r2SCAN run on cubic GeMg₃Po₄ (space group Pm3̄m) finished: density = 7.05 g/cm³, energy above competing phases = 94 meV/atom, cohesive energy = 2.70 eV/atom, states at Fermi level = 0.01 per eV per atom
a photovoltaic cell's simulation (drift-diffusion, with HSE06's gap and AMSET on r²SCAN's bands) run on cubic ordered In₀.₁₂₅Ga₀.₈₇₅As (space group F4̄3m) finished: cell efficiency under the laser at 450 nm = 17.4 %, fill factor under the laser at 450 nm = 77 %, short-circuit current per watt under the laser at 450 nm = 363 mA/W, open-circuit voltage under the laser at 450 nm = 0.62 V
r2SCAN run on BaZnAl2S5 (space group P21) finished: formation energy = -1.5 eV/atom
r2SCAN run on rhombohedral iron gallium arsenide Fe₃GaAs₂ (space group R3̄m) (remark: the magnetic order is undecided) finished: magnetic moment = 1.3 μB/atom
r2SCAN run on monoclinic FRhSe₃Sr₂ (space group P2₁/m) finished: formation energy = -2.0 eV/atom
r²SCAN+rVV10 run on monoclinic As₂SSeTe (space group Cc) finished: theoretical band gap = 1.0 eV
r2SCAN run on Cd3Be2O5 (space group Pm) finished: theoretical least direct gap = 1.33 eV
r2SCAN run on VCr3Mn (space group Cmmm), (511) surface finished: work function = 4.6 eV
r²SCAN+rVV10 run on GaSn3Sb (space group C2/m), (100) surface finished: surface energy = 0.7 J/m2
r²SCAN+U run on monoclinic BCrF₅ (space group C2/c) (remark: the magnetic order is undecided) finished: magnetic moment = 0.6 μB/atom
r2SCAN run on orthorhombic copper indium oxide Cu₅InO₄ (space group I222) finished: formation energy = -0.7 eV/atom
r²SCAN+U+rVV10 run on Pb2TiO4 (space group Cmc21), no spin finished: formation energy = -2.1 eV/atom